DFT results

| Compound | Space group | Theory | Remark | Result |
|---|---|---|---|---|
| ScMg2Rh3 | P-3m1 | r²SCAN | - | resistivity rise at 300 K 0.36 % per K; resistivity at 77 K 0.67 μΩ cm; resistivity of 8nm wire along best of three axes at 300 K 18 μΩ cm; current weighted mean free path at 300 K 24 nm; Drude lifetime at 300 K 31 fs; electronic thermal conductivity by Wiedemann Franz at 300 K 170 W/(m K) |
| SrSn₃S₄ | Pm, monoclinic | r2SCAN and r2SCAN+rVV10 | signs depend on the cell's orientation | electrons' part of the Pockels coefficient (r33) 0.52 pm/V; electrons' part of the Pockels coefficient (r62) -0.87 pm/V; electrons' part of the Pockels coefficient (r23) -0.39 pm/V; electrons' part of the Pockels coefficient (r11) -0.71 pm/V; electrons' part of the Pockels coefficient (r31) -0.83 pm/V; electrons' part of the Pockels coefficient (r53) -0.76 pm/V |